a-AlPO₄/4H-SiC interface
functional: DFT (r2SCAN)
remark: a learned potential made the glass
dielectric film density: 2.14 g/cc
electronic contribution to the insulator's dielectric constant: 2.07

a-La₀.₆Si₀.₄O₁.₄₆N₀.₁₆/4H-SiC interface
functional: DFT (r2SCAN)
remark: a learned potential made the glass
dielectric film density: 4.96 g/cc
electronic contribution to the insulator's dielectric constant: 3.58

a-LaScO₃/4H-SiC interface
functional: DFT (r2SCAN)
remark: a learned potential made the glass
dielectric film density: 5.05 g/cc
electronic contribution to the insulator's dielectric constant: 4.16

a-SiTiO₄/GaN interface
functional: DFT (r2SCAN)
remark: a learned potential made the glass
dielectric film density: 2.43 g/cc
electronic contribution to the insulator's dielectric constant: 2.85

amorphous Si0.8La0.2O1.38N0.35 on 4H-SiC
functional: DFT (r2SCAN)
remark: a learned potential made the glass
dielectric film density: 3.29 g/cc
electronic contribution to the insulator's dielectric constant: 2.83

amorphous Be2Y2O5 on GaN
functional: DFT (r2SCAN)
remark: a learned potential made the glass
dielectric film density: 4.35 g/cc
electronic contribution to the insulator's dielectric constant: 3.49

a-Al₂Be₂O₅/GaN interface
functional: DFT (r2SCAN)
remark: a learned potential made the glass
dielectric film density: 2.59 g/cc
electronic contribution to the insulator's dielectric constant: 2.56

a-BaZrO₃/4H-SiC interface
functional: DFT (r2SCAN)
remark: a learned potential made the glass
dielectric film density: 4.90 g/cc
electronic contribution to the insulator's dielectric constant: 3.51

a-Si₀.₇Sr₀.₃O₁.₇/GaN interface
functional: DFT (r2SCAN)
remark: a learned potential made the glass
dielectric film density: 2.90 g/cc
electronic contribution to the insulator's dielectric constant: 2.36

amorphous Ga0.8Zr0.2O1.6 on GaN
functional: DFT (r2SCAN)
remark: a learned potential made the glass
dielectric film density: 4.92 g/cc
electronic contribution to the insulator's dielectric constant: 3.56

a-La₀.₆Zr₀.₄O₁.₇/4H-SiC interface
functional: DFT (r2SCAN)
remark: a learned potential made the glass
dielectric film density: 5.72 g/cc
electronic contribution to the insulator's dielectric constant: 4.25

a-TaYO₄/4H-SiC interface
functional: DFT (r2SCAN)
remark: a learned potential made the glass
dielectric film density: 6.55 g/cc
electronic contribution to the insulator's dielectric constant: 3.91

amorphous Al2Zr2O7 on GaN
functional: DFT (r2SCAN)
remark: a learned potential made the glass
dielectric film density: 4.21 g/cc
electronic contribution to the insulator's dielectric constant: 3.60

a-Be₂La₂O₅/4H-SiC interface
functional: DFT (r2SCAN)
remark: a learned potential made the glass
dielectric film density: 5.30 g/cc
electronic contribution to the insulator's dielectric constant: 3.81

a-BYO₃/4H-SiC interface
functional: DFT (r2SCAN)
remark: a learned potential made the glass
dielectric film density: 3.87 g/cc
electronic contribution to the insulator's dielectric constant: 3.10

a-ScYO₃/4H-SiC interface
functional: DFT (r2SCAN)
remark: a learned potential made the glass
dielectric film density: 4.40 g/cc
electronic contribution to the insulator's dielectric constant: 3.98